First-principles data

a-InGaZnO (In:Ga:Zn = 3:1:1), O atom (bonded to 3 In and 1 Ga; 2.87 Å from the defect) at an O vacancy (charge 0; the missing O was bonded to 4 In; nearest metals In at 1.8 Å, In at 2.1 Å, In at 2.4 Å, In at 2.6 Å and In at 3.8 Å) | r2SCAN meta-GGA (remark: not checked against measurements; a learned potential made the glass; with the core hole its sign may differ) | initial-state O 1s binding-energy shift (relative to its element's mean in the defect-free film): 0.92 eV | initial-state O 1s binding-energy shift (relative to the same atom without the defect): 0.29 eV